Within r2SCAN meta-GGA, orthorhombic BaCdScF₇ [Cmcm] is found to have a mean atoms-in-molecules (AIM) charge on Ba of 1.76 e, a mean atoms-in-molecules (AIM) charge on Cd of 1.54 e, a mean atoms-in-molecules (AIM) charge on Sc of 2.23 e and a mean atoms-in-molecules (AIM) charge on F of -0.79 e. Within r2SCAN+rVV10 shifted to the HSE06 gap, monoclinic C₁₁H₁₀CrO₃ [P2₁/m] is found to have an E_onset (direct absorption, α = 1/μm) of 4.14 eV, a computed absorption edge offset above Eg of 0.06 eV, an E_onset (direct absorption, α = 10/μm) of 4.25 eV, an α_direct at λ = 589 nm of 0.00 per μm and a photovoltaic efficiency limit of a 0.5 μm film from direct optical transitions of 0.0 %. Within r2SCAN meta-GGA, cubic DyRuGa₃ [Pm3̄m] is found to have a number of electrons in occupied 5d states per Dy atom of 2.4, an occupied Dy 5d band centre relative to EF of -2.73 eV, a number of electrons in occupied 4d states per Ru atom of 7.4, an occupied Ru 4d band centre relative to EF of -2.09 eV, a number of electrons in occupied 4s states per Ga atom of 1.0 and an occupied Ga 4s band centre relative to EF of -6.63 eV. Within r2SCAN meta-GGA, monoclinic Na₂AcAlH₈ [P2/m] is found to have a nearest-neighbour Al–H distance of 1.70 angstrom, a nearest-neighbour Na–H distance of 2.11 angstrom and a nearest-neighbour Ac–H distance of 2.54 angstrom.